r²SCAN gives a phosphorus atom occupying a nitrogen lattice site in AlTi2N MAX phase (1 out of 8) a DOS within ~0.4 eV of EF of 0.434 states/eV per atom.
HSEsol gives Ca5Ge3 (I4/mcm, No. 140) a DOS within ~0.4 eV of EF of 0.394 states/eV per atom.
r²SCAN predicts that In5CoY (P4/mmm, No. 123) has a DOS within ~0.4 eV of EF of 0.380 states/eV per atom.
GGA-PBEsol predicts that a neutral selenium-on-nickel antisite defect (6-fold site) in Ni5PdSe8 (I-4m2, No. 119) (28-atom supercell) has a DOS within ~0.4 eV of EF of 0.605 states/eV per atom.
rev-vdW-DF2 predicts that Nb2W5Mo5 (C2/m) has a DOS within ~0.4 eV of EF of 0.483 states/eV per atom.
r²SCAN predicts that an antimony atom occupying a tin lattice site (next to 4 Ag, 2 Cu and 8 Ni) in Sn4Cu3AgNi8 (P4/mmm, No. 123) (1 out of 8) has a DOS within ~0.4 eV of EF of 0.531 states/eV per atom.
HSE12 gives a neutral tungsten-site vacancy in W4Ta (I4/m, No. 87) (25-atom supercell) a DOS within ~0.4 eV of EF of 0.369 states/eV per atom.
optPBE-vdW predicts that a lutetium atom occupying a barium lattice site in rhombohedral barium bismuthate (R-3, No. 148) (1 out of 6) has a DOS within ~0.4 eV of EF of 0.115 states/eV per atom.
LDA predicts that a lead atom occupying a tin lattice site in ordered Ta0.5Nb0.5Sn2 (I4/mcm, No. 140) (1 out of 16) has a DOS within ~0.4 eV of EF of 0.600 states/eV per atom.
GGA-PBEsol gives a nickel atom occupying a copper lattice site in CuZrSc4 (P4/mmm, No. 123) (1 out of 4) a DOS within ~0.4 eV of EF of 1.315 states/eV per atom.
r²SCAN gives SnAu2Ba (R-3m, No. 166) a DOS within ~0.4 eV of EF of 0.428 states/eV per atom.
r²SCAN+SOC predicts that a neutral Ca interstitial in Ca3LaAu4 (Im-3m) (32-atom cell) has a DOS within ~0.4 eV of EF of 0.594 states/eV per atom.
HSE12s+SOC predicts that Ga3Pt2 (C2/m, No. 12) has a DOS within ~0.4 eV of EF of 0.189 states/eV per atom.
AM05 gives a silicon atom occupying a niobium lattice site in Nb3Se4 (P6_3/m, No. 176) (1 out of 12) a DOS within ~0.4 eV of EF of 0.449 states/eV per atom.
HSE predicts that W substituting for Mo in Ba2YMoO6 (Fm-3m) (1 in 4) has a DOS within ~0.4 eV of EF of 0.331 states/eV per atom.
r²SCAN gives TiTaV2Ge2 (P4mm) a DOS within ~0.4 eV of EF of 0.473 states/eV per atom.